Calculated properties

## surface-hydroxylated m-HfO₂(1̄11) (2.3 OH_t and 2.3 OH_br per nm²), reacted HfI4 (split into HfI3 (on Hf and O) and I (on Hf)), coverage 0.76 per nm²
r2SCAN on r2SCAN+rVV10 geometries results
remark: other products may be lower
adsorption-induced vacuum level shift ΔE_vac (relative to the surface without adsorbate): 1.00 eV

## amorphous multicomponent oxide with In, Ga and Zn cations in a mole ratio of 1:3:6, O atom (bonded to 1 Ga and 3 Zn; 3.90 Å from the defect) at interstitial H (charge +1; as a hydroxyl; nearest metals Ga at 2.4 Å, In at 2.6 Å, In at 2.6 Å, Zn at 2.7 Å and Zn at 2.9 Å)
LAK on r2SCAN geometries results
remark: such values missed their lab check; a learned potential made the glass
nuclear quadrupole coupling constant C_Q of ¹⁷O: -1.14 MHz

## layered hexagonal Al₀.₇₅Sc₀.₂₅N doped with 16.7 cat% Y, held flat, clamped to the wurtzite phase's (0001) plane at -1% biaxial strain, one quasi-random Al28Sc12Y8N48 cell
r2SCAN+rVV10 results
CN_eff(N): 3.2
d_mean(N), bond length: 1.919 angstrom

## TiSi2 [Fddd], Ar on Si's site, with a the shortest axis and c the longest
LAK + defect scattering theory results
remark: not checked against measurements
Δρ_0,avg/c in the dilute limit: 18.3 μΩ cm per at.%